Calculated properties

Pd6Au5Ag in P2/m / optPBE-vdW (remark: doubtful: it includes the strain energy of another functional's geometry) / E_form: -0.1 eV/atom
α-Si3N4 / HSE06 (remark: doubtful: it includes the strain energy of another functional's geometry) / E_form: -1.2 eV/atom; vs measured: formation enthalpy = -828.9 kJ/mol (α)
Sc8AgAu3Hg2Al2 in Cm / HSE06 / E_form: -0.6 eV/atom
YPd2Sn in P6_3/mmc / HSE06 (remark: doubtful: it includes the strain energy of another functional's geometry) / E_form: -1.1 eV/atom
Au2Cu in I4/mmm / SevenNet-0 (machine-learned potential) / E_form: 0.0 eV/atom
TiPtPdAu in I-4m2 / mBEEF (remark: doubtful: it includes the strain energy of another functional's geometry) / E_form: -0.8 eV/atom
Hf6Ta2Si2GeC in C2 / HSE06 / E_form: -0.5 eV/atom
Ba2CuAsO in P2_1/m / HSE06 / E_form: -1.5 eV/atom
Y2InP in R-3m / HSE06 (remark: doubtful: it includes the strain energy of another functional's geometry) / E_form: -1.2 eV/atom
CaBSi in P-6m2 / r2SCAN+rVV10 (remark: doubtful: it includes the strain energy of another functional's geometry) / E_form: -0.4 eV/atom
TiV7O16 in P1 / PBEsol / E_form: -2.5 eV/atom
Rb5CuBi2 in R-3m / HSE06 / E_form: -0.3 eV/atom
Y2VIrRh2 in C2/m / LDA (remark: doubtful: it includes the strain energy of another functional's geometry) / E_form: -0.7 eV/atom
Zr2IrPtSi2 in Pmn2_1 / PBEsol / E_form: -1.2 eV/atom
La4YSe5 in I4/mmm / PBEsol / E_form: -2.0 eV/atom
Ti2CoCu in P4mm / SevenNet-l3i5 (machine-learned potential) (remark: doubtful: it relaxed to a cell whose proportions differ from the given one's by over 8%) / E_form: -0.2 eV/atom